DFT results

harmonic transition-state theory on optB88-vdW//rev-vdW-DF2 predicts that MoO2Cl2* → MoOCl2* + O* on Mo(110) precovered with 14.3 Al/nm² (slab area 1.12 × 10⁻¹⁴ cm² per cell) (remark: the same calculation in rev-vdW-DF2 missed its lab check on clean surfaces' barriers; it may split as it lands; may be too fast, as any rise to the separated fragments isn't counted) has a log10(k1/s⁻¹), forward step, T = 200 °C of 7.9, a log10(k1/s⁻¹), forward step, T = 300 °C of 8.8 and a log10(k1/s⁻¹), forward step, T = 400 °C of 9.5.
harmonic transition-state theory on optB88-vdW//rev-vdW-DF2 gives the reaction SiH2I2* → SiHI2* + H* on Co/Si-terminated CoSi(100) precovered with 3.4 CH2CHCH2 per nm² (1.17 nm² cell) (remark: the same calculation in rev-vdW-DF2 missed its lab check on clean surfaces' barriers; the layer rearranges into a higher form than its reference, and a lower one may exist; it may split as it lands) a log10(k1/s⁻¹), forward step, T = 200 °C of 13.0, a log10(k1/s⁻¹), forward step, T = 300 °C of 13.1 and a log10(k1/s⁻¹), forward step, T = 400 °C of 13.1.
harmonic transition-state theory on optB88-vdW//rev-vdW-DF2 gives the reaction TiF4* → TiF3* + F* on Al-terminated Al3Ti(110) precovered with 17.1 Al per nm² (1.4 nm² cell) (remark: the same calculation in rev-vdW-DF2 missed its lab check on clean surfaces' barriers; a structure isn't fully relaxed; DFT didn't follow the whole path; may be too fast, as any rise to the separated fragments isn't counted) a log10(k1/s⁻¹), forward step, T = 200 °C of 11.3, a log10(k1/s⁻¹), forward step, T = 300 °C of 11.4, a log10(k1/s⁻¹), forward step, T = 400 °C of 11.5 and a log₁₀ of the surface reaction probability per collision from the gas phase at 300 °C of 0.0.
harmonic transition-state theory on RPBE//rev-vdW-DF2 predicts that the surface reaction Mo(NH3)(PF3)5(ads) → Mo(NH3)(PF3)4(ads) + PF3(ads) on Mo/N-terminated β-Mo2N(001) (remark: a lower path, on which other bonds change too, may exist; only an estimate, as no saddle converged) has a log10(k1/s⁻¹), forward step, T = 200 °C of 2.3, a log10(k1/s⁻¹), forward step, T = 300 °C of 4.4, a log10(k1/s⁻¹), forward step, T = 400 °C of 5.9 and a log10 of the reverse rate constant in s⁻¹ at 300 °C, per site at unit coverages of 0.4.
harmonic transition-state theory on r2SCAN+rVV10//rev-vdW-DF2 gives the reaction CH3CH2CH2* → CH3CH2CH* + H* on Al-terminated D023-ZrAl3(110) (remark: the same calculation in rev-vdW-DF2 missed its lab check on barriers) a log10(k1/s⁻¹), forward step, T = 200 °C of 0.4, a log10(k1/s⁻¹), forward step, T = 300 °C of 2.6, a log10(k1/s⁻¹), forward step, T = 400 °C of 4.1 and a log10 of the reverse rate constant in s⁻¹ at 300 °C, per site at unit coverages of 0.7.
harmonic transition-state theory on RPBE//rev-vdW-DF2 gives the reaction Ru(chd)(CO)3* → Ru(CO)3* + chd* on Ru(10-15) precovered with 5.9 O per nm² (1.69 nm² cell, chd: 1,3-cyclohexadiene) (remark: a ligand is bound by another atom than usual; the layer rearranges into a higher form than its reference, and a lower one may exist; an adsorbed state may be short-lived; the barrier may be far too high, as the path may not begin at the reactant's lowest pose; the search may have missed a lower arrangement of the layer; DFT didn't follow the whole path; may be too fast, as any rise to the separated fragments isn't counted; the reactant is unbound in this method, so this means little) a log10(k1/s⁻¹), forward step, T = 200 °C of 1.3, a log10(k1/s⁻¹), forward step, T = 300 °C of 3.6 and a log10(k1/s⁻¹), forward step, T = 400 °C of 5.2.
harmonic transition-state theory on rev-vdW-DF2 gives the reaction CCHCHCHC* → CHCHCHC* + C* on Rh(100) (remark: this method missed its lab check on barriers) a log10(k1/s⁻¹), forward step, T = 200 °C of 0.3, a log10(k1/s⁻¹), forward step, T = 300 °C of 2.6, a log10(k1/s⁻¹), forward step, T = 400 °C of 4.2 and a log10 of the reverse rate constant in s⁻¹ at 300 °C, per site at unit coverages of -0.8.
harmonic transition-state theory on optB88-vdW//rev-vdW-DF2 predicts that splitting of Pt(C2H5)F5* into co-products PtF5* and C2H5* on the (111) face of platinum (remark: the same calculation in rev-vdW-DF2 missed its lab check on barriers; only an estimate, as no saddle converged) has a log10(k1/s⁻¹), forward step, T = 200 °C of -6.6, a log10(k1/s⁻¹), forward step, T = 300 °C of -3.3, a log10(k1/s⁻¹), forward step, T = 400 °C of -1.0 and a log10 of the reverse rate constant in s⁻¹ at 300 °C, per site at unit coverages of -2.1.
harmonic transition-state theory on rev-vdW-DF2 predicts that SiH2I2(ad) → SiH2I(ad) + I(ad) on Ni-terminated δ-Ni2Si(100) (axis lengths b < a < c) with Ni precoverage 22.9 nm⁻² (slab area 1.05 × 10⁻¹⁴ cm² per cell) (remark: this method missed its lab check on clean surfaces' barriers; it may split as it lands; the saddle is mainly another motion than the bond's breaking; further bonds break past the saddle) has a log10(k1/s⁻¹), forward step, T = 200 °C of 12.3, a log10(k1/s⁻¹), forward step, T = 300 °C of 12.4 and a log10(k1/s⁻¹), forward step, T = 400 °C of 12.4.
harmonic transition-state theory on optB88-vdW//rev-vdW-DF2 gives the SiCl3–H bond-breaking step SiHCl3* → SiCl3* + H* on Si-terminated CoSi2(111) with 0.7 iPr-dad nm⁻² preadsorbed (1.49 nm² cell, iPr-dad: 1,4-diisopropyl-1,4-diazabutadiene) (remark: the same calculation in rev-vdW-DF2 missed its lab check on clean surfaces' barriers; DFT didn't follow the whole path; may be too fast, as any rise to the separated fragments isn't counted) a log10(k1/s⁻¹), forward step, T = 200 °C of 6.5, a log10(k1/s⁻¹), forward step, T = 300 °C of 7.5, a log10(k1/s⁻¹), forward step, T = 400 °C of 8.2 and a log10 γ (reaction probability per gas-phase collision with the surface, no blocking by the layer, 300 °C) of -3.1.
harmonic transition-state theory on rev-vdW-DF2 gives the reaction Al(N(CH3)2)3Cl* → Al(N(CH3)2)3* + Cl* on Al/Cu-terminated θ-CuAl2(101) (remark: this method missed its lab check on barriers; the surface itself rearranges) a log10(k1/s⁻¹), forward step, T = 200 °C of 5.4, a log10(k1/s⁻¹), forward step, T = 300 °C of 6.9 and a log10(k1/s⁻¹), forward step, T = 400 °C of 8.0.
harmonic transition-state theory on optB88-vdW//rev-vdW-DF2 gives the elementary step MoO2Cl2(ads) + SiI3(ads) → MoO2Cl(ads) + SiClI3(ads) on Si-terminated hexagonal MoSi2(10-11) (remark: the same calculation in rev-vdW-DF2 missed its lab check on barriers; the surface itself rearranges; an adsorbate has partly split; a lower path, on which other bonds change too, may exist) a base-10 logarithm of the per-site forward rate constant in s⁻¹ at 200 °C and unit coverages of -8.9, a base-10 logarithm of the per-site forward rate constant in s⁻¹ at 300 °C and unit coverages of -5.1 and a base-10 logarithm of the per-site forward rate constant in s⁻¹ at 400 °C and unit coverages of -2.4.
harmonic transition-state theory on rev-vdW-DF2 gives the reaction AlCpCl2* → AlCpCl* + Cl* on Al/Cu-terminated η2-CuAl(001) (axes b < c < a) (remark: this method missed its lab check on barriers) a log10(k1/s⁻¹), forward step, T = 200 °C of 9.8, a log10(k1/s⁻¹), forward step, T = 300 °C of 10.5, a log10(k1/s⁻¹), forward step, T = 400 °C of 10.9, a log10 of the reverse rate constant in s⁻¹ at 300 °C, per site at unit coverages of 12.9 and a log₁₀ of the surface reaction probability per collision from the gas phase at 300 °C of 0.0.
harmonic transition-state theory on optB88-vdW//rev-vdW-DF2 gives the reaction Al(CH3)2Cl* → Al(CH3)Cl* + CH3* on Al/Ni-terminated NiAl(110) precovered with 3.0 Me-amd per nm² (1.64 nm² cell, Me-amd: N,N'-dimethylacetamidinate) (remark: the same calculation in rev-vdW-DF2 missed its lab check on clean surfaces' barriers; may be too fast, as any rise to the separated fragments isn't counted) a log10(k1/s⁻¹), forward step, T = 200 °C of 0.9, a log10(k1/s⁻¹), forward step, T = 300 °C of 2.5 and a log10(k1/s⁻¹), forward step, T = 400 °C of 3.7.
harmonic transition-state theory on optB88-vdW//rev-vdW-DF2 gives decomposition of adsorbed IrH(PF3)4 to adsorbed IrH(PF3)3 and adsorbed PF3 on Ir(111) with 5.0 preadsorbed P atoms per nm² (slab area 1.61 × 10⁻¹⁴ cm² per cell) (remark: the same calculation in rev-vdW-DF2 missed its lab check on clean surfaces' barriers) a log10(k1/s⁻¹), forward step, T = 200 °C of 4.1, a log10(k1/s⁻¹), forward step, T = 300 °C of 5.7, a log10(k1/s⁻¹), forward step, T = 400 °C of 6.8 and a log₁₀ of the surface reaction probability per collision from the gas phase at 300 °C of -6.0.
harmonic transition-state theory on r2SCAN+rVV10//rev-vdW-DF2 gives the splitting of surface-bound AlCl2 into surface-bound AlCl and Cl on the Al/Co-terminated (110) face of CoAl already carrying 5.5 adsorbed phosphorus atoms per square nanometer (slab area 0.91 × 10⁻¹⁴ cm² per cell) (remark: the same calculation in rev-vdW-DF2 missed its lab check on clean surfaces' barriers; the energy of spin polarization is rev-vdW-DF2's; the program warned about an electronic state; the saddle has no imaginary mode on a rigid slab; the surface itself rearranges; the slab's lower magnetic state isn't used) a log10(k1/s⁻¹), forward step, T = 200 °C of 0.7, a log10(k1/s⁻¹), forward step, T = 300 °C of 2.7 and a log10(k1/s⁻¹), forward step, T = 400 °C of 4.2.